According to PBE0-D3(BJ), gaseous TaMe4 has a μ of 0.00 D, an energy of the highest-lying occupied molecular orbital of -4.29 eV, a computed HOMO–LUMO gap of 2.81 eV, a zero-point vibrational correction of 356.7 kJ/mol, a S°(298 K) of 436 J/(mol K) and an ω of the strongest IR band (harmonic) of 559 cm^-1.

At the scalar-relativistic r2SCAN level, the Ti–Mn pair (neutral atoms, isolated) (lowest-energy state found, μ > 0 for Mn(δ+) polarity) shows a dipole moment at R = 0.2 Å of 1.28 D, a dipole moment at R = 0.25 Å of -1.72 D, a dipole moment at R = 0.3 Å of -1.89 D, a dipole moment at R = 0.35 Å of -1.99 D, a dipole moment at R = 0.4 Å of 0.36 D and a dipole moment at R = 0.45 Å of 0.67 D.